Calculated properties

We ran DFT (r2SCAN) on Ni₆MgSi₆ in P6/mmm (cell and coordinates from the r²SCAN meta-GGA) and found that its ballistic conductance per unit area across the (0001) plane is 0.704 ×10¹⁵ S/m², its ballistic conductance per unit area across the (10-10) plane is 0.360 ×10¹⁵ S/m², its ballistic conductance per unit area across the (11-20) plane is 0.365 ×10¹⁵ S/m² and its ballistic conductance per unit area across the (10-11) plane is 0.491 ×10¹⁵ S/m².
When V₂La₃N₆ in I4/mmm (cell and coordinates from the r²SCAN meta-GGA) is calculated with LAK, the ballistic conductance per unit area across the (001) plane is 0.0553 ×10¹⁵ S/m², the ballistic conductance per unit area across the (100) plane is 0.278 ×10¹⁵ S/m², the ballistic conductance per unit area across the (110) plane is 0.294 ×10¹⁵ S/m², the ballistic conductance per unit area across the (101) plane is 0.273 ×10¹⁵ S/m² and the ballistic conductance per unit area across the (111) plane is 0.291 ×10¹⁵ S/m².
When MgAg2Cd in Fm-3m is calculated with TASK (remark: not checked against measurements), the ballistic conductance per unit area across the (001) plane is 0.789 ×10¹⁵ S/m², the ballistic conductance per unit area across the (110) plane is 0.773 ×10¹⁵ S/m², the ballistic conductance per unit area across the (111) plane is 0.809 ×10¹⁵ S/m² and the orientation-averaged ballistic conductance per unit area is 0.789 ×10¹⁵ S/m².
We ran hybrid DFT (HSE06) on LuCd2 in P6/mmm (r2SCAN structure) (remark: the lattice has imaginary phonons at 295 K in one or more functionals) and found that its ballistic conductance per unit area across the (0001) plane is 0.816 ×10¹⁵ S/m², its ballistic conductance per unit area across the (10-10) plane is 0.588 ×10¹⁵ S/m², its ballistic conductance per unit area across the (11-20) plane is 0.606 ×10¹⁵ S/m² and its ballistic conductance per unit area across the (10-11) plane is 0.789 ×10¹⁵ S/m².
We ran DFT-PBEsol on NiHf₄P in P4/mcc (cell and coordinates from the r²SCAN meta-GGA) and found that its ballistic conductance per unit area across the (001) plane is 0.508 ×10¹⁵ S/m², its ballistic conductance per unit area across the (100) plane is 0.368 ×10¹⁵ S/m², its ballistic conductance per unit area across the (110) plane is 0.378 ×10¹⁵ S/m², its ballistic conductance per unit area across the (101) plane is 0.474 ×10¹⁵ S/m² and its ballistic conductance per unit area across the (111) plane is 0.455 ×10¹⁵ S/m².
When KAu3Sn3 in Pmmn (r2SCAN structure, axes a < b < c) is calculated with DFT-PBEsol, the ballistic conductance per unit area across the (001) plane is 0.398 ×10¹⁵ S/m², the ballistic conductance per unit area across the (100) plane is 0.393 ×10¹⁵ S/m², the ballistic conductance per unit area across the (010) plane is 0.309 ×10¹⁵ S/m², the ballistic conductance per unit area across the (110) plane is 0.376 ×10¹⁵ S/m², the ballistic conductance per unit area across the (101) plane is 0.389 ×10¹⁵ S/m² and the ballistic conductance per unit area across the (011) plane is 0.338 ×10¹⁵ S/m².
We ran DFT (r2SCAN) on Bi₂Zr in Pnnm (crystal structure from r2SCAN, cell edges c, a, b in order of increasing length) (remark: without dispersion, so weakly bound layers or chains may lie too far apart) and found that its ballistic conductance per unit area across the (001) plane is 0.0924 ×10¹⁵ S/m², its ballistic conductance per unit area across the (100) plane is 0.0658 ×10¹⁵ S/m², its ballistic conductance per unit area across the (010) plane is 0.108 ×10¹⁵ S/m², its ballistic conductance per unit area across the (110) plane is 0.0802 ×10¹⁵ S/m², its ballistic conductance per unit area across the (101) plane is 0.0900 ×10¹⁵ S/m² and its ballistic conductance per unit area across the (011) plane is 0.0942 ×10¹⁵ S/m².
We ran DFT (r2SCAN) on Pd5AgP in P4/mmm (r2SCAN structure) and found that its ballistic conductance per unit area across the (001) plane is 0.578 ×10¹⁵ S/m², its ballistic conductance per unit area across the (100) plane is 0.556 ×10¹⁵ S/m², its ballistic conductance per unit area across the (110) plane is 0.593 ×10¹⁵ S/m², its ballistic conductance per unit area across the (101) plane is 0.573 ×10¹⁵ S/m² and its ballistic conductance per unit area across the (111) plane is 0.584 ×10¹⁵ S/m².
We ran hybrid DFT (HSE06) on HfIrSn in P-62m (r2SCAN structure) and found that its ballistic conductance per unit area across the (0001) plane is 0.387 ×10¹⁵ S/m², its ballistic conductance per unit area across the (10-10) plane is 0.0447 ×10¹⁵ S/m², its ballistic conductance per unit area across the (11-20) plane is 0.0447 ×10¹⁵ S/m² and its ballistic conductance per unit area across the (10-11) plane is 0.335 ×10¹⁵ S/m².
We ran hybrid DFT (HSE06) on PbTaS2 in P63/mmc (r2SCAN structure) and found that its ballistic conductance per unit area across the (0001) plane is 0.153 ×10¹⁵ S/m², its ballistic conductance per unit area across the (10-10) plane is 0.404 ×10¹⁵ S/m², its ballistic conductance per unit area across the (11-20) plane is 0.386 ×10¹⁵ S/m² and its ballistic conductance per unit area across the (10-11) plane is 0.408 ×10¹⁵ S/m².
We ran hybrid DFT (HSE06) on CuIrB in Fdd2 (crystal structure from r2SCAN, cell edges c, a, b in order of increasing length) and found that its ballistic conductance per unit area across the (111) plane is 0.168 ×10¹⁵ S/m².
When YAlGe in Cmcm (r2SCAN structure, axes a < c < b) is calculated with hybrid DFT (HSE06), the ballistic conductance per unit area across the (001) plane is 0.326 ×10¹⁵ S/m², the ballistic conductance per unit area across the (100) plane is 0.458 ×10¹⁵ S/m², the ballistic conductance per unit area across the (010) plane is 0.273 ×10¹⁵ S/m², the ballistic conductance per unit area across the (110) plane is 0.439 ×10¹⁵ S/m², the ballistic conductance per unit area across the (101) plane is 0.410 ×10¹⁵ S/m² and the ballistic conductance per unit area across the (011) plane is 0.323 ×10¹⁵ S/m².